Simulation summary

Zr₃GeO₈(001) covered by Ge₂As₂Te₅(0001) / r2SCAN+rVV10 with HSE06 band edges / valence offset (film less substrate) 3.46 eV / conduction offset (film less substrate) -1.80 eV
copper indium sulfide (101) covered by cubic germanium telluride (110) / r2SCAN+rVV10 with HSE06 band edges / valence offset (film less substrate) 0.753 eV / conduction offset (film less substrate) -0.154 eV
rhombohedral molybdenum disulfide (0001) covered by thallium fluoroberyllate (001) / r2SCAN+rVV10 with HSE06 band edges / valence offset (film less substrate) -1.19 eV / conduction offset (film less substrate) 2.47 eV
trigonal silica(011̄1) covered by manganese(II) fluoride (100) / r2SCAN+rVV10 with HSE06 band edges / valence offset (film less substrate) 2.28 eV / conduction offset (film less substrate) -0.766 eV
zirconium oxysulfide (110) covered by barium magnesium tungstate (110) / r2SCAN+rVV10 with HSE06 band edges / valence offset (film less substrate) -1.64 eV / conduction offset (film less substrate) -0.837 eV
tetragonal barium titanate (110) covered by RbHoO₂(101̄1), lattice match 2 / r2SCAN+rVV10 with HSE06 band edges (remark: 4f levels left out) / valence offset (film less substrate) -0.0708 eV / conduction offset (film less substrate) 1.71 eV
Ama2 Sr2GeSe4(100) on C2/m As2Te3(001), fit 2 / r2SCAN+rVV10 with HSE06 band edges / valence offset (film less substrate) -1.08 eV / conduction offset (film less substrate) 0.884 eV
RuAl₂(101) covered by tellurium dioxide (100), lattice match 2 / r2SCAN+rVV10 with HSE06 band edges / valence offset (film less substrate) -2.82 eV / conduction offset (film less substrate) 0.716 eV
strontium titanate (100) covered by magnesium antimonide (0001) / r2SCAN+rVV10 with HSE06 band edges / valence offset (film less substrate) 3.36 eV / conduction offset (film less substrate) 0.538 eV
BaSiN₂(010) covered by tin telluride (110) / r2SCAN+rVV10 with HSE06 band edges / valence offset (film less substrate) 0.114 eV / conduction offset (film less substrate) -3.77 eV
F-43m CdSe(110) on I41/amd Mg2NF(001) / r2SCAN+rVV10 with HSE06 band edges / valence offset (film less substrate) 0.207 eV / conduction offset (film less substrate) -2.08 eV
neodymium oxychloride (001) covered by BaCu₄S₃(010) / r2SCAN+rVV10 with HSE06 band edges (remark: 4f levels left out) / valence offset (film less substrate) 4.53 eV / conduction offset (film less substrate) -0.540 eV
strontium oxide (100) covered by dicalcium germanide (001) / r2SCAN+rVV10 with HSE06 band edges / valence offset (film less substrate) 3.64 eV / conduction offset (film less substrate) -0.439 eV
germanium(111) covered by barium zincate (101̄0), lattice match 3 / r2SCAN+rVV10 with HSE06 band edges / valence offset (film less substrate) -2.10 eV / conduction offset (film less substrate) 1.21 eV
Fm-3m NaBr(110) on I-42d CuGaS2(101), fit 2 / r2SCAN+rVV10 with HSE06 band edges / valence offset (film less substrate) -2.52 eV / conduction offset (film less substrate) 0.630 eV
strontium titanate (110) covered by thallium bromide (110) / r2SCAN+rVV10 with HSE06 band edges / valence offset (film less substrate) 0.975 eV / conduction offset (film less substrate) -0.510 eV
Ca₃AsN(100) covered by sodium oxide (110), lattice match 2 / r2SCAN+rVV10 with HSE06 band edges / valence offset (film less substrate) -2.67 eV / conduction offset (film less substrate) -0.708 eV
strontium oxide (100) covered by selenium(101̄0) / r2SCAN+rVV10 with HSE06 band edges / valence offset (film less substrate) 0.820 eV / conduction offset (film less substrate) -2.38 eV
tin dioxide (100) covered by VFeSb(110) / r2SCAN+rVV10 with HSE06 band edges / valence offset (film less substrate) 2.77 eV / conduction offset (film less substrate) 1.36 eV
magnesium hydride (110) covered by YCuS₂(100) / r2SCAN+rVV10 with HSE06 band edges / valence offset (film less substrate) 1.32 eV / conduction offset (film less substrate) -0.904 eV
germanium(111) covered by rubidium sulfide (111), lattice match 3 / r2SCAN+rVV10 with HSE06 band edges / valence offset (film less substrate) -0.555 eV / conduction offset (film less substrate) 1.73 eV
P3221 SiO2(10-10) on I41/amd ScPO4(110) / r2SCAN+rVV10 with HSE06 band edges / valence offset (film less substrate) 0.511 eV / conduction offset (film less substrate) 1.67 eV
Pnma YAlO3(001) on Fm-3m BaF2(110) / r2SCAN+rVV10 with HSE06 band edges / valence offset (film less substrate) 3.26 eV / conduction offset (film less substrate) 1.78 eV
P-4m2 HgCdTe2(100) [zincblende (110)] on P42/nmc ZrO2(101), fit 3 / r2SCAN+rVV10 with HSE06 band edges / valence offset (film less substrate) 3.24 eV / conduction offset (film less substrate) -2.02 eV